1. NbMoN (space group P4/nmm), -2% (001) biaxial strain: r2SCAN meta-GGA volume 12.1 Å³ per atom
2. SrTiF6 (space group R-3m): WC volume 12.9 Å³ per atom
3. Pd2CuSn (space group I4/mmm), -1.5% (010) biaxial strain: HSE06 hybrid DFT volume 15.3 Å³ per atom
4. PbSn3Te2Se2 (space group Cmmm): optB88-vdW volume 31.1 Å³ per atom
5. TiPd3Au2 (space group Cmmm): HSE12 volume 15.6 Å³ per atom
6. MgCdHgS3 (space group P-4m2): DFT (PBEsol) volume 24.2 Å³ per atom
7. Ga2NAs (space group P3m1), -1% (0001) biaxial strain: DFT-LDA volume 15.9 Å³ per atom
8. MgCdPbZnSe4 (space group I-4), uniaxial strain ε = +2% along [110]: PET-OMAD-S (machine-learned potential) volume 28.2 Å³ per atom
9. Ba2AuP (space group Fm-3m): DFT (PBEsol) volume 29.2 Å³ per atom
10. ordered LiZn0.5Cd0.5InSe3 (space group P1): HSE06 hybrid DFT volume 26.2 Å³ per atom
11. MgScAu2 (space group Fm-3m): SOGGA volume 17.8 Å³ per atom
12. AgIn3As2S2 (space group P-4m2), P = 3 GPa: MACE-MPA-0 (machine-learned potential) volume 26.3 Å³ per atom